Within GGA-PBE, an atomically thin sheet of HfSn₃Se₂S₆ (remark: doubtful: it includes the strain energy of another functional's geometry) is found to have an alloy formation energy referenced to the corresponding HfSn₃Se₈ and HfSn₃S₈ sheets of 7.002 meV/atom.